Relaxed structures from a DFT study of Fe at the coincidence interface of Mo(110) with Ti-terminated TiN(111)

They can include metastable forms and reference structures, such as a clean host or a free molecule. Learned potentials proposed many of the starting structures, and made any amorphous part.

A slab (FeMo83N39Ti52, net moment 11.2 μB), relaxed in r2SCAN with the first 40 atoms held:
175
Lattice="7.2762 2.5725 0 -1.819 12.8626 0 0 0 33.65" pbc="T T F"
N 1.835 0.884 12.577
N 0.319 3.456 12.578
N 3.259 3.461 12.578
N 6.189 3.461 12.577
N 1.681 6.017 12.583
N 4.643 6.024 12.578
N 0.082 8.575 12.595
N 3.031 8.578 12.595
N 5.992 8.583 12.59
N -1.424 11.161 12.583
N 1.496 11.155 12.588
N 4.421 11.15 12.592
N 2.935 13.741 12.579
Ti 1.846 2.611 13.77
Ti 4.768 2.605 13.777
Ti 0.226 5.182 13.75
Ti 3.209 5.189 13.752
Ti 6.176 5.189 13.76
Ti 1.546 7.737 13.759
Ti 4.521 7.745 13.751
Ti -0.001 10.304 13.781
Ti 2.92 10.304 13.777
Ti 5.861 10.306 13.769
Ti -1.424 12.889 13.78
Ti 1.472 12.885 13.781
Ti 4.369 12.88 13.781
Mo 1.382 1.33 16.116
Mo 5.931 3.897 16.137
Mo -0.294 6.532 16.12
Mo 2.426 6.517 16.117
Mo 5.132 6.501 16.129
Mo -1.203 9.114 16.118
Mo 1.534 9.121 16.127
Mo 4.26 9.118 16.127
Mo 0.562 11.66 16.099
Mo 3.323 11.675 16.106
Mo 2.311 14.204 16.103
Mo 5.072 14.217 16.098
Mo 0.544 3.909 16.151
Mo 3.229 3.897 16.155
Ti 1.794 2.604 6.5
Ti 4.732 2.603 6.501
Ti 0.252 5.179 6.499
Ti 3.193 5.178 6.5
Ti 6.132 5.177 6.5
Ti 1.647 7.751 6.501
Ti 4.588 7.751 6.5
Ti 0.105 10.322 6.502
Ti 3.043 10.323 6.502
Ti 5.983 10.323 6.502
Ti -1.427 12.893 6.501
Ti 1.509 12.894 6.502
Ti 4.445 12.894 6.502
N 0.342 1.745 7.635
N 3.278 1.745 7.637
N 1.742 4.319 7.634
N 4.68 4.318 7.634
N 0.196 6.888 7.636
N 3.137 6.89 7.635
N 6.078 6.891 7.634
N 1.591 9.459 7.639
N 4.531 9.46 7.637
N 0.055 12.033 7.64
N 2.991 12.032 7.64
N 5.929 12.031 7.64
N 4.395 14.606 7.638
Ti 1.824 0.884 8.855
Ti 0.289 3.459 8.851
Ti 3.228 3.459 8.852
Ti 6.165 3.458 8.854
Ti 1.683 6.03 8.852
Ti 4.625 6.031 8.851
Ti 0.136 8.598 8.857
Ti 3.076 8.599 8.855
Ti 6.017 8.601 8.854
Ti -1.401 11.171 8.857
Ti 1.536 11.17 8.857
Ti 4.473 11.169 8.858
Ti 2.94 13.745 8.856
N 1.789 2.6 10.114
N 4.723 2.6 10.116
N 0.242 5.168 10.114
N 3.186 5.169 10.113
N 6.127 5.171 10.113
N 1.625 7.738 10.118
N 4.571 7.739 10.115
N 0.079 10.311 10.122
N 3.017 10.31 10.122
N 5.958 10.31 10.121
N -1.441 12.889 10.118
N 1.49 12.887 10.12
N 4.422 12.885 10.121
Ti 0.354 1.742 11.386
Ti 3.289 1.742 11.386
Ti 1.744 4.31 11.38
Ti 4.69 4.313 11.383
Ti 0.168 6.868 11.377
Ti 3.118 6.873 11.375
Ti 6.07 6.878 11.377
Ti 1.562 9.44 11.38
Ti 4.5 9.439 11.379
Ti 0.05 12.024 11.383
Ti 2.976 12.02 11.382
Ti 5.905 12.016 11.382
Ti 4.4 14.601 11.385
Mo 2.362 2.641 18.341
Mo 5.093 2.641 18.332
Mo 0.58 7.796 18.343
Mo -0.346 10.373 18.319
Mo 2.389 10.374 18.324
Mo 5.124 10.371 18.332
Mo -1.271 12.934 18.321
Mo 1.461 12.939 18.316
Mo 4.195 12.944 18.316
Mo -0.368 2.644 18.352
Mo 1.465 5.225 18.37
Mo 4.183 5.222 18.362
Mo 3.304 7.797 18.358
Mo 6.023 7.796 18.368
Mo 1.463 1.36 20.559
Mo 0.561 3.933 20.567
Mo 3.286 3.928 20.568
Mo 6.011 3.93 20.564
Mo -0.353 6.511 20.57
Mo 2.381 6.507 20.577
Mo 5.108 6.506 20.573
Mo -1.256 9.083 20.555
Mo 1.47 9.085 20.561
Mo 4.196 9.085 20.565
Mo 0.556 11.655 20.558
Mo 3.292 11.655 20.554
Mo 2.372 14.22 20.551
Mo 5.105 14.224 20.553
Mo -0.351 2.644 22.795
Mo 2.379 2.648 22.79
Mo 5.11 2.652 22.789
Mo 1.47 5.221 22.797
Mo 4.211 5.212 22.812
Mo 0.559 7.796 22.797
Mo 3.288 7.795 22.799
Mo 6.018 7.793 22.796
Mo -0.352 10.367 22.79
Mo 2.377 10.368 22.791
Mo 5.106 10.368 22.799
Mo -1.273 12.948 22.804
Mo 1.467 12.94 22.787
Mo 4.195 12.942 22.787
Mo 1.461 1.364 25.025
Mo 0.545 3.909 25.026
Mo 3.298 3.931 25.029
Fe 6.017 3.934 24.994
Mo -0.348 6.502 25.04
Mo 2.38 6.503 25.031
Mo 5.112 6.495 25.029
Mo -1.263 9.083 25.033
Mo 1.466 9.083 25.034
Mo 4.196 9.083 25.036
Mo 0.556 11.66 25.023
Mo 3.282 11.662 25.033
Mo 5.101 14.237 25.021
Mo 2.393 14.25 25.02
Mo 5.095 2.632 27.148
Mo 4.236 5.195 27.104
Mo 3.287 7.785 27.149
Mo -0.355 10.379 27.148
Mo -1.295 12.967 27.102
Mo 2.381 2.649 27.153
Mo -0.333 2.667 27.15
Mo 1.474 5.214 27.157
Mo 0.557 7.795 27.154
Mo 6.041 7.787 27.154
Mo 2.373 10.369 27.153
Mo 5.103 10.369 27.152
Mo 1.465 12.948 27.155
Mo 4.17 12.948 27.152

A slab (FeMo84N39Ti52, net moment 10.4 μB), relaxed in r2SCAN with the first 40 atoms held:
176
Lattice="7.2762 2.5725 0 -1.819 12.8626 0 0 0 33.65" pbc="T T F"
N 1.835 0.884 12.577
N 0.319 3.456 12.578
N 3.259 3.461 12.578
N 6.189 3.461 12.577
N 1.681 6.017 12.583
N 4.643 6.024 12.578
N 0.082 8.575 12.595
N 3.031 8.578 12.595
N 5.992 8.583 12.59
N -1.424 11.161 12.583
N 1.496 11.155 12.588
N 4.421 11.15 12.592
N 2.935 13.741 12.579
Ti 1.846 2.611 13.77
Ti 4.768 2.605 13.777
Ti 0.226 5.182 13.75
Ti 3.209 5.189 13.752
Ti 6.176 5.189 13.76
Ti 1.546 7.737 13.759
Ti 4.521 7.745 13.751
Ti -0.001 10.304 13.781
Ti 2.92 10.304 13.777
Ti 5.861 10.306 13.769
Ti -1.424 12.889 13.78
Ti 1.472 12.885 13.781
Ti 4.369 12.88 13.781
Mo 1.382 1.33 16.116
Mo 5.931 3.897 16.137
Mo -0.294 6.532 16.12
Mo 2.426 6.517 16.117
Mo 5.132 6.501 16.129
Mo -1.203 9.114 16.118
Mo 1.534 9.121 16.127
Mo 4.26 9.118 16.127
Mo 0.562 11.66 16.099
Mo 3.323 11.675 16.106
Mo 2.311 14.204 16.103
Mo 5.072 14.217 16.098
Mo 0.544 3.909 16.151
Mo 3.229 3.897 16.155
Ti 1.795 2.604 6.5
Ti 4.732 2.603 6.501
Ti 0.252 5.179 6.499
Ti 3.193 5.178 6.499
Ti 6.132 5.177 6.5
Ti 1.647 7.751 6.5
Ti 4.588 7.751 6.5
Ti 0.105 10.322 6.502
Ti 3.043 10.323 6.502
Ti 5.983 10.323 6.501
Ti -1.427 12.893 6.501
Ti 1.509 12.893 6.502
Ti 4.445 12.894 6.502
N 0.342 1.745 7.635
N 3.278 1.745 7.637
N 1.742 4.319 7.634
N 4.68 4.319 7.634
N 0.196 6.888 7.636
N 3.137 6.89 7.635
N 6.078 6.891 7.634
N 1.591 9.459 7.639
N 4.531 9.46 7.637
N 0.055 12.033 7.64
N 2.991 12.032 7.64
N 5.929 12.031 7.64
N 4.395 14.606 7.638
Ti 1.824 0.884 8.855
Ti 0.289 3.459 8.851
Ti 3.228 3.459 8.852
Ti 6.165 3.458 8.854
Ti 1.683 6.029 8.852
Ti 4.625 6.031 8.851
Ti 0.136 8.598 8.857
Ti 3.076 8.599 8.855
Ti 6.017 8.601 8.854
Ti -1.401 11.171 8.857
Ti 1.536 11.17 8.858
Ti 4.473 11.169 8.858
Ti 2.94 13.745 8.856
N 1.789 2.6 10.114
N 4.723 2.6 10.116
N 0.242 5.168 10.114
N 3.186 5.169 10.113
N 6.127 5.171 10.113
N 1.625 7.738 10.118
N 4.571 7.739 10.115
N 0.079 10.311 10.122
N 3.017 10.31 10.122
N 5.958 10.31 10.121
N -1.441 12.889 10.118
N 1.49 12.887 10.12
N 4.422 12.885 10.121
Ti 0.354 1.743 11.386
Ti 3.289 1.742 11.386
Ti 1.744 4.31 11.38
Ti 4.69 4.313 11.383
Ti 0.168 6.869 11.377
Ti 3.118 6.873 11.375
Ti 6.07 6.878 11.377
Ti 1.562 9.44 11.381
Ti 4.5 9.439 11.379
Ti 0.05 12.024 11.383
Ti 2.977 12.02 11.382
Ti 5.905 12.016 11.381
Ti 4.4 14.601 11.385
Mo 2.362 2.64 18.343
Mo 5.093 2.642 18.331
Mo 0.579 7.797 18.342
Mo -0.346 10.374 18.318
Mo 2.389 10.374 18.323
Mo 5.123 10.372 18.33
Mo -1.272 12.936 18.321
Mo 1.462 12.94 18.316
Mo 4.195 12.945 18.315
Mo -0.368 2.646 18.351
Mo 1.465 5.223 18.371
Mo 4.184 5.222 18.365
Mo 3.303 7.796 18.358
Mo 6.024 7.798 18.371
Mo 1.464 1.363 20.557
Mo 0.561 3.932 20.573
Mo 3.287 3.932 20.569
Mo 6.014 3.932 20.567
Mo -0.354 6.51 20.566
Mo 2.376 6.511 20.574
Mo 5.107 6.506 20.573
Mo -1.257 9.082 20.558
Mo 1.47 9.085 20.562
Mo 4.195 9.085 20.566
Mo 0.561 11.655 20.553
Mo 3.291 11.655 20.554
Mo 2.375 14.224 20.557
Mo 5.105 14.225 20.555
Mo -0.349 2.649 22.804
Mo 2.379 2.649 22.799
Mo 5.104 2.652 22.792
Mo 1.467 5.224 22.804
Mo 4.197 5.223 22.803
Mo 0.559 7.798 22.8
Mo 3.291 7.794 22.796
Mo 6.016 7.797 22.8
Mo -0.351 10.369 22.784
Mo 2.376 10.367 22.789
Mo 5.105 10.369 22.796
Mo -1.259 12.937 22.796
Mo 1.469 12.94 22.792
Mo 4.197 12.941 22.787
Mo 1.488 1.362 25.042
Mo 0.56 3.935 25.044
Mo 3.292 3.935 25.04
Mo 6.022 3.938 25.036
Mo -0.371 6.511 25.046
Mo 2.373 6.506 25.039
Mo 5.104 6.508 25.042
Mo -1.264 9.09 25.031
Mo 1.447 9.06 25.003
Mo 4.188 9.079 25.039
Mo 0.562 11.649 25.029
Mo 3.287 11.656 25.025
Mo 2.385 14.23 25.034
Mo 5.126 14.25 25
Mo 0.547 7.799 27.149
Mo -1.249 12.937 27.148
Mo 2.389 2.646 27.172
Mo -0.345 2.651 27.163
Mo 5.103 2.655 27.172
Mo 1.468 5.223 27.163
Mo 4.201 5.223 27.166
Mo 3.292 7.793 27.171
Mo 6.009 7.8 27.172
Mo 2.359 10.346 27.168
Mo -0.353 10.368 27.174
Mo 5.082 10.376 27.239
Mo 1.49 12.933 27.237
Mo 4.21 12.964 27.167
Fe 3.29 11.653 29.006

A slab (FeMo84N39Ti52, net moment 7 μB), relaxed in r2SCAN with the first 40 atoms held:
176
Lattice="7.2762 2.5725 0 -1.819 12.8626 0 0 0 33.65" pbc="T T F"
N 1.835 0.884 12.577
N 0.319 3.456 12.578
N 3.259 3.461 12.578
N 6.189 3.461 12.577
N 1.681 6.017 12.583
N 4.643 6.024 12.578
N 0.082 8.575 12.595
N 3.031 8.578 12.595
N 5.992 8.583 12.59
N -1.424 11.161 12.583
N 1.496 11.155 12.588
N 4.421 11.15 12.592
N 2.935 13.741 12.579
Ti 1.846 2.611 13.77
Ti 4.768 2.605 13.777
Ti 0.226 5.182 13.75
Ti 3.209 5.189 13.752
Ti 6.176 5.189 13.76
Ti 1.546 7.737 13.759
Ti 4.521 7.745 13.751
Ti -0.001 10.304 13.781
Ti 2.92 10.304 13.777
Ti 5.861 10.306 13.769
Ti -1.424 12.889 13.78
Ti 1.472 12.885 13.781
Ti 4.369 12.88 13.781
Mo 1.382 1.33 16.116
Mo 5.931 3.897 16.137
Mo -0.294 6.532 16.12
Mo 2.426 6.517 16.117
Mo 5.132 6.501 16.129
Mo -1.203 9.114 16.118
Mo 1.534 9.121 16.127
Mo 4.26 9.118 16.127
Mo 0.562 11.66 16.099
Mo 3.323 11.675 16.106
Mo 2.311 14.204 16.103
Mo 5.072 14.217 16.098
Mo 0.544 3.909 16.151
Mo 3.229 3.897 16.155
Fe 1.612 11.223 4.607
Ti 1.796 2.601 6.501
Ti 4.728 2.601 6.5
Ti 0.259 5.175 6.49
Ti 3.187 5.184 6.495
Ti 6.132 5.181 6.485
Ti 4.58 7.748 6.497
Ti 1.65 7.756 6.491
Ti 0.131 10.345 6.5
Ti 3.02 10.334 6.518
Ti 5.979 10.323 6.504
Ti -1.42 12.894 6.497
Ti 1.51 12.87 6.514
Ti 4.435 12.879 6.48
N 0.341 1.742 7.629
N 3.278 1.762 7.641
N 1.742 4.316 7.633
N 4.679 4.317 7.627
N 0.196 6.889 7.627
N 3.132 6.891 7.633
N 6.077 6.892 7.629
N 4.547 9.451 7.638
N 5.913 12.026 7.629
N 4.397 14.602 7.624
N 1.59 9.457 7.651
N 0.052 12.033 7.654
N 2.994 12.032 7.661
Ti 0.289 3.454 8.846
Ti 6.165 3.457 8.848
Ti 1.681 6.032 8.85
Ti 4.625 6.031 8.846
Ti 1.827 0.891 8.858
Ti 3.229 3.465 8.853
Ti 0.129 8.598 8.852
Ti 3.083 8.596 8.859
Ti 6.021 8.598 8.851
Ti -1.41 11.163 8.852
Ti 1.53 11.168 8.885
Ti 4.476 11.162 8.86
Ti 2.941 13.755 8.853
N 1.788 2.603 10.114
N 4.723 2.604 10.116
N 0.244 5.167 10.113
N 3.187 5.172 10.114
N 6.128 5.17 10.11
N 1.624 7.739 10.117
N 4.574 7.737 10.115
N 0.074 10.309 10.126
N 3.018 10.306 10.129
N 5.959 10.305 10.122
N -1.44 12.888 10.115
N 1.49 12.891 10.124
N 4.418 12.884 10.12
Ti 0.354 1.742 11.385
Ti 3.289 1.74 11.385
Ti 1.744 4.31 11.378
Ti 4.691 4.313 11.382
Ti 0.168 6.869 11.376
Ti 3.117 6.872 11.374
Ti 6.07 6.878 11.374
Ti 1.562 9.438 11.38
Ti 4.499 9.439 11.378
Ti 0.049 12.024 11.384
Ti 2.977 12.02 11.38
Ti 5.907 12.017 11.377
Ti 4.4 14.601 11.382
Mo 2.362 2.641 18.342
Mo 5.093 2.641 18.331
Mo 0.579 7.797 18.343
Mo -0.346 10.374 18.319
Mo 2.39 10.373 18.323
Mo 5.124 10.372 18.331
Mo -1.272 12.935 18.322
Mo 1.461 12.94 18.317
Mo 4.195 12.944 18.316
Mo -0.368 2.645 18.351
Mo 1.465 5.224 18.371
Mo 4.184 5.221 18.363
Mo 3.304 7.796 18.357
Mo 6.023 7.797 18.369
Mo 1.462 1.359 20.56
Mo 0.561 3.932 20.572
Mo 3.287 3.931 20.57
Mo 6.012 3.931 20.565
Mo -0.352 6.513 20.569
Mo 2.378 6.511 20.572
Mo 5.108 6.507 20.573
Mo -1.256 9.084 20.556
Mo 1.471 9.085 20.561
Mo 4.197 9.086 20.565
Mo 0.56 11.653 20.552
Mo 3.291 11.655 20.553
Mo 2.373 14.223 20.556
Mo 5.105 14.224 20.553
Mo -0.35 2.649 22.802
Mo 2.379 2.649 22.799
Mo 5.108 2.648 22.796
Mo 1.469 5.223 22.801
Mo 4.198 5.223 22.802
Mo 0.559 7.796 22.798
Mo 3.288 7.796 22.799
Mo 6.017 7.796 22.8
Mo -0.351 10.368 22.791
Mo 2.378 10.368 22.793
Mo 5.107 10.369 22.796
Mo -1.259 12.938 22.794
Mo 1.469 12.939 22.792
Mo 4.197 12.939 22.791
Mo 1.47 1.362 25.036
Mo 0.56 3.935 25.041
Mo 3.29 3.934 25.039
Mo 6.018 3.934 25.038
Mo -0.352 6.51 25.04
Mo 2.377 6.509 25.041
Mo 5.107 6.508 25.041
Mo -1.261 9.083 25.035
Mo 1.467 9.084 25.036
Mo 4.195 9.084 25.038
Mo 0.559 11.654 25.032
Mo 3.287 11.655 25.033
Mo 2.379 14.225 25.034
Mo 5.107 14.226 25.033
Mo -0.346 2.65 27.163
Mo 2.382 2.649 27.163
Mo 5.11 2.649 27.162
Mo 1.47 5.223 27.163
Mo 4.2 5.223 27.163
Mo 0.556 7.796 27.162
Mo 3.286 7.796 27.163
Mo 6.016 7.796 27.163
Mo -0.353 10.368 27.161
Mo 2.375 10.369 27.161
Mo 5.103 10.369 27.162
Mo -1.258 12.939 27.161
Mo 1.469 12.939 27.161
Mo 4.196 12.94 27.161

A slab (FeMo84N39Ti52, net moment 4.6 μB), relaxed in r2SCAN with the first 40 atoms held:
176
Lattice="7.2762 2.5725 0 -1.819 12.8626 0 0 0 33.65" pbc="T T F"
N 1.835 0.884 12.577
N 0.319 3.456 12.578
N 3.259 3.461 12.578
N 6.189 3.461 12.577
N 1.681 6.017 12.583
N 4.643 6.024 12.578
N 0.082 8.575 12.595
N 3.031 8.578 12.595
N 5.992 8.583 12.59
N -1.424 11.161 12.583
N 1.496 11.155 12.588
N 4.421 11.15 12.592
N 2.935 13.741 12.579
Ti 1.846 2.611 13.77
Ti 4.768 2.605 13.777
Ti 0.226 5.182 13.75
Ti 3.209 5.189 13.752
Ti 6.176 5.189 13.76
Ti 1.546 7.737 13.759
Ti 4.521 7.745 13.751
Ti -0.001 10.304 13.781
Ti 2.92 10.304 13.777
Ti 5.861 10.306 13.769
Ti -1.424 12.889 13.78
Ti 1.472 12.885 13.781
Ti 4.369 12.88 13.781
Mo 1.382 1.33 16.116
Mo 5.931 3.897 16.137
Mo -0.294 6.532 16.12
Mo 2.426 6.517 16.117
Mo 5.132 6.501 16.129
Mo -1.203 9.114 16.118
Mo 1.534 9.121 16.127
Mo 4.26 9.118 16.127
Mo 0.562 11.66 16.099
Mo 3.323 11.675 16.106
Mo 2.311 14.204 16.103
Mo 5.072 14.217 16.098
Mo 0.544 3.909 16.151
Mo 3.229 3.897 16.155
Fe 1.593 11.2 4.601
Ti 1.794 2.601 6.494
Ti 4.732 2.6 6.497
Ti 0.254 5.178 6.497
Ti 3.192 5.179 6.497
Ti 6.132 5.176 6.498
Ti 1.645 7.762 6.486
Ti 4.585 7.752 6.494
Ti 0.133 10.339 6.506
Ti 3.015 10.34 6.511
Ti 5.981 10.327 6.495
Ti -1.419 12.886 6.489
Ti 1.512 12.861 6.51
Ti 4.434 12.888 6.482
N 0.342 1.741 7.629
N 3.278 1.76 7.638
N 1.742 4.318 7.63
N 4.681 4.317 7.63
N 0.197 6.89 7.628
N 3.134 6.892 7.628
N 6.078 6.891 7.629
N 4.544 9.453 7.637
N 5.914 12.026 7.634
N 4.397 14.603 7.627
N 1.59 9.457 7.657
N 0.052 12.033 7.659
N 2.995 12.033 7.663
Ti 0.291 3.457 8.848
Ti 3.228 3.465 8.85
Ti 6.167 3.456 8.849
Ti 1.684 6.033 8.85
Ti 4.626 6.033 8.848
Ti 6.023 8.598 8.85
Ti 1.824 0.89 8.854
Ti 0.129 8.594 8.854
Ti 3.08 8.595 8.854
Ti -1.409 11.165 8.853
Ti 1.533 11.169 8.89
Ti 4.474 11.162 8.857
Ti 2.941 13.752 8.855
N 1.788 2.602 10.113
N 4.724 2.602 10.114
N 0.244 5.166 10.113
N 3.186 5.173 10.112
N 6.128 5.17 10.11
N 1.625 7.738 10.116
N 4.574 7.737 10.114
N 0.075 10.309 10.126
N 3.018 10.307 10.129
N 5.958 10.307 10.12
N -1.441 12.888 10.115
N 1.49 12.891 10.124
N 4.419 12.884 10.12
Ti 0.354 1.743 11.385
Ti 3.289 1.74 11.384
Ti 1.744 4.31 11.379
Ti 4.69 4.313 11.382
Ti 0.169 6.868 11.376
Ti 3.118 6.872 11.375
Ti 6.071 6.878 11.375
Ti 1.562 9.439 11.381
Ti 4.5 9.44 11.377
Ti 0.049 12.024 11.384
Ti 2.977 12.02 11.383
Ti 5.907 12.017 11.379
Ti 4.4 14.601 11.384
Mo 2.362 2.641 18.342
Mo 5.093 2.641 18.331
Mo 0.579 7.797 18.343
Mo -0.346 10.374 18.319
Mo 2.39 10.374 18.323
Mo 5.124 10.372 18.331
Mo -1.272 12.935 18.322
Mo 1.461 12.94 18.317
Mo 4.195 12.944 18.316
Mo -0.367 2.645 18.351
Mo 1.465 5.224 18.371
Mo 4.184 5.221 18.363
Mo 3.304 7.797 18.357
Mo 6.024 7.797 18.369
Mo 1.463 1.359 20.56
Mo 0.561 3.932 20.572
Mo 3.287 3.931 20.569
Mo 6.012 3.931 20.565
Mo -0.352 6.513 20.569
Mo 2.378 6.511 20.572
Mo 5.109 6.507 20.573
Mo -1.256 9.084 20.556
Mo 1.471 9.085 20.561
Mo 4.197 9.086 20.565
Mo 0.561 11.653 20.552
Mo 3.292 11.655 20.553
Mo 2.373 14.223 20.556
Mo 5.105 14.224 20.553
Mo -0.35 2.65 22.801
Mo 2.38 2.649 22.799
Mo 5.108 2.648 22.796
Mo 1.469 5.223 22.801
Mo 4.198 5.223 22.802
Mo 0.559 7.797 22.798
Mo 3.288 7.796 22.799
Mo 6.017 7.796 22.8
Mo -0.351 10.368 22.791
Mo 2.378 10.368 22.793
Mo 5.107 10.369 22.796
Mo -1.259 12.938 22.794
Mo 1.469 12.939 22.792
Mo 4.197 12.939 22.791
Mo 1.47 1.362 25.035
Mo 0.561 3.935 25.041
Mo 3.29 3.934 25.039
Mo 6.019 3.934 25.038
Mo -0.352 6.51 25.04
Mo 2.378 6.509 25.041
Mo 5.107 6.508 25.041
Mo -1.261 9.083 25.035
Mo 1.467 9.084 25.036
Mo 4.195 9.084 25.038
Mo 0.559 11.655 25.032
Mo 3.287 11.656 25.033
Mo 2.38 14.225 25.034
Mo 5.108 14.226 25.033
Mo 2.382 2.649 27.163
Mo 5.111 2.649 27.162
Mo -0.346 2.65 27.163
Mo 1.471 5.224 27.163
Mo 4.201 5.223 27.163
Mo 0.556 7.796 27.162
Mo 3.286 7.796 27.162
Mo 6.016 7.796 27.163
Mo -0.353 10.368 27.161
Mo 2.375 10.369 27.161
Mo 5.104 10.369 27.162
Mo -1.258 12.94 27.161
Mo 1.469 12.94 27.161
Mo 4.196 12.94 27.161
